DFT results

hybrid DFT (HSE06) gives BaCaZnSb$_{2}$ (Cmc2$_{1}$) a calculated electronic band gap of 0.53 eV.
r²SCAN+rVV10 gives AgSc$_{5}$Se$_{8}$ (F$\bar{4}$3m) an incompressibility of 67 GPa.
DFT (r2SCAN) predicts that the 119Sn Mössbauer spectrum of Ti2Co2Sn (R-3m) has an isomer shift (IS) at the Sn site relative to CaSnO$_{3}$ or SnO$_{2}$ of 1.26 mm/s, a Sn Mössbauer ΔE$_{Q}$ of 0.24 mm/s, a zz component of the Sn electric-field-gradient tensor in its principal axis system of -2.95 ×10²¹ V/m² and an EFG asymmetry parameter η at the Sn site of 0.00.
DFT (r2SCAN) gives La$_{2}$Co$_{2}$SnSi (P4mm) a volume-normalised absorption cross-section of a small spherical particle in water over 400–700 nm of 15 μm²/μm³ and a volume-normalised absorption cross-section of a small spherical particle in water over 700–1350 nm of 5.7 μm²/μm³.
r²SCAN+rVV10 gives Cr$_{2}$AsTe$_{6}$ (P$\bar{3}$1m) a density of states at the Fermi level with spin-orbit coupling of 0.38 per eV per atom.
r²SCAN+rVV10 predicts that Tl2TcBr2F4 (C2/m) has a valence-band density-of-states effective mass of 8.9 m₀, an effective density of states for holes at room temperature of 6.7e+20 cm⁻³ and an E(VB) − E(VB−1) in the spin channel of the valence-band maximum of 0.00 eV.
DFT (r2SCAN) gives Sc$_{2}$CrNpO$_{8}$ (Cmmm) a magnetization M of 0.00 μB/atom.
r²SCAN+rVV10 gives GeAsTe$_{3}$ (P2$_{1}$/m) an ε″ (interband, 0.5 eV) of 29, an ε″ (interband, 0.75 eV) of 25, an ε″ (interband, 1 eV) of 18, an ε″ (interband, 1.25 eV) of 19, an ε″ (interband, 1.5 eV) of 22 and an ε″ (interband, 2 eV) of 30.